Simulation summary

Q: What does RPBE//r²SCAN+rVV10 give for the etch step (*CH2)(*O)2SiF + H(g) → (*CH2)(*O)SiHF + *O• (H• breaking the Si-O back bond, from the Si side; CH2 in place of one of the site's O neighbours) on (101) surface of α-cristobalite SiO₂ with a single-silanol density of 4.9 nm⁻² (in-plane cell area of 1.63 nm²) (remark: not checked against measurements)?
A: The adsorption energy before reaction (negative if bound) is 0.06 eV, the reaction energy (from the separated reactants to the product) is 1.79 eV and the reaction energy (from the separated reactants to the product, at the best site found) is 1.79 eV.

Q: What does HSE06-D3(BJ)//r²SCAN+rVV10 give for the etch step (*N)2(*NH)Si(NH2) + HBr(g) → (*N)2(*NH)SiBr + NH3(g) (HBr replacing NH2) on β-Si₃N₄(0001) terminated with 6.0 NH₂/nm² and 6.0 NH/nm² (cell area 1.50 nm²) (remark: not checked against measurements; a proton is already shared or passed in the adsorbed state)?
A: The adsorption energy before reaction (negative if bound) is -1.26 eV.

Q: What does r²SCAN+rVV10 give for the etch step Br2(g) → Br (on a further Si) + Br (on a further Si), with the surface's Si-Si parted (the first reaction of Br2 near the Si-Si back bond of (*Si)SiF3; once the site has reacted with 2 F2) on silicon (100) surface in the 2×1 reconstruction with one fluorine atom at each end of every dimer (in-plane cell area of 1.18 nm²) (remark: not checked against measurements)?
A: The adsorption energy before reaction (negative if bound) is -0.27 eV and the reaction energy (from the separated reactants to the product) is -2.86 eV.

Q: What does HSE06-D3(BJ)//r²SCAN+rVV10 with a ωB97M-V cluster correction give for the etch step (*Ge)GeHF2 + H2O(g) → *GeH + GeHF2(OH)(g) (H2O breaking the last Ge-Ge back bond) on Ge(111), with one H on each top Ge atom (1.25 nm² cell) (remark: not checked against measurements)?
A: The adsorption energy before reaction (negative if bound) is -0.30 eV, the reaction energy (from the separated reactants to the separated products) is 0.32 eV, the reaction energy (from the separated reactants to the adsorbed products, before desorption) is 0.06 eV and the desorption energy of the gaseous product is 0.26 eV.